Formula & Symmetry & Case & Functional & Formation energy [eV/atom] \\
\hline
Au2 Zr3 & #139 & - & r2SCAN & -0.44 \\
Ge1 Ru1 & #194 & wurtzite input cell & RPA@r2SCAN & 0.35 \\